{"compound": "the reaction CH3CHCHCH2* → CH2CHCHCH2* + H* on Rh(100)", "method": "harmonic transition-state theory on r²SCAN+rVV10//rev-vdW-DF2", "remark": "the same calculation in rev-vdW-DF2 missed its lab check on barriers", "log10 kf(200 °C) in s⁻¹": 10.7, "log10 kf(300 °C) in s⁻¹": 10.9, "log10 kf(400 °C) in s⁻¹": 11.1, "common logarithm of the rate constant of the back reaction in s⁻¹ per site, at 300 °C and unit coverages": 5.9}
{"compound": "reaction Ir(C2H4)2(Cp)* → Ir(C2H4)2* + (Cp)* on Ir(211)", "method": "harmonic transition-state theory on r²SCAN+rVV10//rev-vdW-DF2", "remark": "the same calculation in rev-vdW-DF2 missed its lab check on barriers; an adsorbate's ring lies on the surface, and has nearly left its metal; the saddle has no imaginary mode on a rigid slab; it probably has a faster way to split", "log10 kf(200 °C) in s⁻¹": 12.5, "log10 kf(300 °C) in s⁻¹": 12.5, "log10 kf(400 °C) in s⁻¹": 12.5}
{"compound": "the reaction CH3CH(CH3)OH* → CH3CH(CH3)O* + H* on Mo(110) precovered with 1.1 PhMe per nm²", "system": "1.75 nm² cell", "method": "harmonic transition-state theory on r²SCAN+rVV10//rev-vdW-DF2", "remark": "the same calculation in rev-vdW-DF2 missed its lab check on clean surfaces' barriers; may be too fast, as any rise to the separated fragments isn't counted", "log10 kf(200 °C) in s⁻¹": 12.1, "log10 kf(300 °C) in s⁻¹": 12.3, "log10 kf(400 °C) in s⁻¹": 12.4}